Computed values

We ran N12 on Rb2CaMgAs2 (P-4m2, #115) and found that its lowest optical phonon at the zone centre (negative if imaginary) is 63.79 cm⁻¹. We ran PBEsol on LaMnFeSi2 (I-4m2, #119) and found that its lowest optical phonon at the zone centre (negative if imaginary) is 157.1 cm⁻¹.